At the PBEsol (partly with r²SCAN force constants) + T-matrix and Boltzmann transport level, interstitial Al in β-Ga2O3 (space group C2/m) (charge +3, no free-carrier scattering, 1e20 defects/cm³, averaged over directions) (remark: the same calculation in r2SCAN missed its lab check on dopants that give free carriers; the defect's scattering is probably a little low; probably a little high, from the phonon mesh) shows a reduction in lattice thermal conductivity at 300 K of 33 % and a thermal resistivity increment ΔW (300 K) of 29 m K/kW.
According to PBEsol (partly with r²SCAN force constants) + T-matrix and Boltzmann transport, interstitial Ni in bixbyite In2O3 (space group Ia-3) (charge +4, no free-carrier scattering, 1e20 defects/cm³) (remark: the same calculation in r2SCAN missed its lab check on dopants that give free carriers; the defect's scattering is probably a little low) has a reduction in lattice thermal conductivity at 300 K of 43 % and a thermal resistivity increment ΔW (300 K) of 58 m K/kW.
According to PBEsol (partly with r²SCAN force constants) + T-matrix and Boltzmann transport, a substitutional Ba impurity at the C site in 4H-SiC (space group P63mc, #186) (4H polytype, hexagonal (h) C site, charge +2, 2 unpaired electrons, no free-carrier scattering, 1e20 defects/cm³, averaged over directions) (remark: the same calculation in r2SCAN missed its lab check on dopants that give free carriers; the defect's scattering is probably a little low; leaves out scattering by the defect's spin or reorientation; from a small supercell, whose images affect the defect strongly; sensitive to a small gap between the defect's levels) has a reduction in lattice thermal conductivity at 300 K of 74 % and a thermal resistivity increment ΔW (300 K) of 6.6 m K/kW.
At the PBEsol (partly with r²SCAN force constants) + T-matrix and Boltzmann transport level, Ir on In's site in ZnInGaO4 (space group R3m) (ordered model, neutral, 1e20 defects/cm³, averaged over directions) (remark: the same calculation in r2SCAN missed its lab check; the real, disordered material conducts heat much less well; probably a little high, from the phonon mesh) shows a reduction in lattice thermal conductivity at 300 K of 5.6 % and a thermal resistivity increment ΔW (300 K) of 2.6 m K/kW.
According to r²SCAN + T-matrix and Boltzmann transport, substitutional La in C (space group Fd-3m, #227) (neutral, 1 unpaired electron, 1e20 defects/cm³) (remark: this method missed its lab check; leaves out scattering by the defect's spin or reorientation; rough, as its electronic state depends on the k-points; the force constants are rough) has a reduction in lattice thermal conductivity at 300 K of 85 % and a thermal resistivity increment ΔW (300 K) of 2.4 m K/kW.